Simulation summary

When trigonal Pb2SnSe2Te in P3m1 (external pressure of 1.5 GPa) is calculated with DFT-PBEsol (remark: doubtful: the gap is so narrow that the bands may be crossed or inverted), the calculated Eg^dir is 0.107 eV. We ran LAK on Ta3Si5 in Pmmm and found that its N(E) within ~0.2 eV of EF is 0.328 states/eV per atom. When tetragonal cesium tantalum niobium oxide Cs2TaNbO6 in P4/mmm is calculated with SevenNet-l3i5 (machine-learned potential), the enthalpy of formation is -2.3 eV atom⁻¹. When a sheet of molybdenum rhenium sulfide MoReS4 (ε_biax = -1.5% in plane) is calculated with MACE-MPA-0 (machine-learned potential), the E_strained − E_unstrained is 8.784 meV/atom and the mean normal membrane stress (tension positive) is -3.177 N/m.